Calculated properties

1. amorphous InGaZnO4 quenched at 270 K/ps, Zn atom (bonded to 4 O at 1.91 to 2.05 Å), pristine, quenched model 4: r2SCAN with semicore states (remark: such values missed their lab check; a learned potential made the glass) quadrupole coupling C_Q of ⁶⁷Zn 21.4 MHz